Simulation summary

## the gas-phase dissociative electron attachment e⁻ + GeMe2Cl → GeMe2 + Cl⁻
B2GP-PLYP-D3(BJ)//ωB97X-D3(BJ) results
remark: not checked against measurements; a structure keeps a stray imaginary mode
thermochemical threshold energy at 0 K: -0.36 eV

## gas-phase dissociative electron attachment e⁻ + BMe(NEt2) → BMe + NEt2⁻
ωB97M-V//ωB97X-D3(BJ) results
remark: not checked against measurements
thermochemical threshold energy at 0 K: 3.31 eV

## gas-phase dissociative ionization e⁻ + Ru(dmbd)(CO)2 → Ru(CO)2⁺ + dmbd + 2 e⁻, dmbd: 2,3-dimethylbutadiene
PBE0-D3(BJ)//ωB97X-D3(BJ) results
remark: not checked against measurements
thermochemical threshold energy at 0 K: 10.24 eV

## gas-phase electron-impact dissociative ionization e + Ru(OH)4 → Ru(OH)3⁺ + OH + 2e
PBE0-D3(BJ)//ωB97X-D3(BJ) results
remark: not checked against measurements
thermochemical threshold energy at 0 K: 11.17 eV

## the gas-phase dissociative ionization e⁻ + NHMe → CH3 + NH⁺ + 2 e⁻, parent molecule: methylaminyl radical
B2GP-PLYP-D3(BJ)//ωB97X-D3(BJ) results
remark: not checked against measurements; a ground state's spin is unsure
thermochemical threshold energy at 0 K: 16.75 eV

## gas-phase dissociative electron attachment e⁻ + BHMeCl → BHCl⁻ + CH3
CCSD(T)//ωB97X-D3(BJ) results
remark: not checked against measurements
thermochemical threshold energy at 0 K: 3.75 eV

## EI fragmentation pathway SnO + e⁻ → Sn⁺ + O + 2e⁻ (gas phase)
CCSD(T)//ωB97X-D3(BJ) results
remark: not checked against measurements
thermochemical threshold energy at 0 K: 12.61 eV

## gas-phase dissociative electron attachment e⁻ + Hf(NMe2)3(NEtMe) → Hf(NMe2)3 + NEtMe⁻
r2SCAN-D4//ωB97X-D3(BJ) results
remark: not checked against measurements
thermochemical threshold energy at 0 K: 3.34 eV

## gas-phase dissociative electron attachment e⁻ + MoCp(allyl)(CO)2 → MoCp(allyl)(CO)⁻ + CO
PBE0-D3(BJ)//ωB97X-D3(BJ) results
remark: not checked against measurements
thermochemical threshold energy at 0 K: 0.95 eV

## gas-phase dissociative ionization e⁻ + SiF3(NMe2) → SiF2(NMe2) + F⁺ + 2 e⁻
B2GP-PLYP-D3(BJ)//ωB97X-D3(BJ) results
remark: not checked against measurements
thermochemical threshold energy at 0 K: 24.28 eV

## the gas-phase dissociative electron attachment e⁻ + V(O)Me2 → VMe2⁻ + O
r2SCAN-D4//ωB97X-D3(BJ) results
remark: not checked against measurements
thermochemical threshold energy at 0 K: 6.18 eV

## the gas-phase dissociative ionization e⁻ + SiH2(SH) → SiH(SH) + H⁺ + 2 e⁻
PBE0-D3(BJ)//ωB97X-D3(BJ) results
remark: not checked against measurements
thermochemical threshold energy at 0 K: 15.98 eV

## EI fragmentation pathway AuS + e⁻ → Au⁺ + S + 2e⁻ (gas phase)
CCSD(T)//ωB97X-D3(BJ) results
remark: not checked against measurements; includes a large, rough spin-orbit shift
thermochemical threshold energy at 0 K: 11.82 eV

## F⁻ formation from gaseous MoO2F by electron-induced ion-pair dissociation, leaving MoO2⁺
PBE0-D3(BJ)//ωB97X-D3(BJ) results
remark: not checked against measurements
thermochemical threshold energy at 0 K: 11.21 eV

## the gas-phase dissociative ionization e⁻ + SnMeBr2 → SnMeBr + Br⁺ + 2 e⁻
r2SCAN-D4//ωB97X-D3(BJ) results
remark: not checked against measurements
thermochemical threshold energy at 0 K: 14.04 eV

## gas-phase dissociative electron attachment e⁻ + Ir(MeCp)(CO)2 → Ir(CO)2 + MeCp⁻
B2GP-PLYP-D3(BJ)//ωB97X-D3(BJ) results
remark: not checked against measurements
thermochemical threshold energy at 0 K: 2.74 eV

## gas-phase electron-impact dissociative ionization e + MnO2 → MnO⁺ + O + 2e
r2SCAN-D4//ωB97X-D3(BJ) results
remark: not checked against measurements
thermochemical threshold energy at 0 K: 13.64 eV

## gas-phase dissociative ionization e⁻ + HfCl3(OiPr) → HfCl2(OiPr) + Cl⁺ + 2 e⁻
B2GP-PLYP-D3(BJ)//ωB97X-D3(BJ) results
remark: not checked against measurements
thermochemical threshold energy at 0 K: 18.23 eV

## electron-attachment-induced dissociation of gaseous AlH into H⁻ and a neutral aluminum atom
r2SCAN-D4//ωB97X-D3(BJ) results
remark: not checked against measurements
thermochemical threshold energy at 0 K: 2.22 eV

## gas-phase ion-pair formation e⁻ + Mo(EtCp)H2 → MoH2⁺ (rearranged) + EtCp⁻ + e⁻
ωB97M-V//ωB97X-D3(BJ) results
remark: not checked against measurements
thermochemical threshold energy at 0 K: 8.83 eV

## gas-phase dissociative ionization e⁻ + ZnEt(NiPr2) → ZnEt⁺ + NiPr2 + 2 e⁻
r2SCAN-D4//ωB97X-D3(BJ) results
remark: not checked against measurements
thermochemical threshold energy at 0 K: 9.95 eV

## gas-phase electron-impact dissociative ionization e + GeF2Br → GeF2⁺ + Br + 2e
PBE0-D3(BJ)//ωB97X-D3(BJ) results
remark: not checked against measurements
thermochemical threshold energy at 0 K: 12.65 eV

## the gas-phase dissociative ionization e⁻ + RuF3(OH) → RuF3 + OH⁺ + 2 e⁻
ωB97M-V//ωB97X-D3(BJ) results
remark: not checked against measurements; a ground state's spin is unsure
thermochemical threshold energy at 0 K: 15.50 eV

## the gas-phase dissociative electron attachment e⁻ + InF3(NCMe) → InF3⁻ + MeCN, NCMe: acetonitrile
PBE0-D3(BJ)//ωB97X-D3(BJ) results
remark: not checked against measurements
thermochemical threshold energy at 0 K: -1.38 eV